Cs₂Ho₂PuSe₆ (C2/m, #12) by r²SCAN+rVV10 -> average volume of cesium atoms by Bader partitioning 38.3 Å³, average volume of holmium atoms by Bader partitioning 16.1 Å³, average volume of plutonium atoms by Bader partitioning 19.9 Å³, average volume of selenium atoms by Bader partitioning 37.8 Å³
ordered Hf₀.₅Ti₀.₅Au₃ (Pmm2, #25) by r2SCAN -> average volume of hafnium atoms by Bader partitioning 12.6 Å³, average volume of titanium atoms by Bader partitioning 10.2 Å³, average volume of gold atoms by Bader partitioning 19.5 Å³
Nb2Rh9Cu (P4/mmm) by r2SCAN -> average volume of niobium atoms by Bader partitioning 11.7 Å³, average volume of rhodium atoms by Bader partitioning 15.0 Å³, average volume of copper atoms by Bader partitioning 10.8 Å³
Mn2O3F (Imma) by r²SCAN+U -> average volume of manganese atoms by Bader partitioning 7.2 Å³, average volume of oxygen atoms by Bader partitioning 11.6 Å³, average volume of fluorine atoms by Bader partitioning 10.8 Å³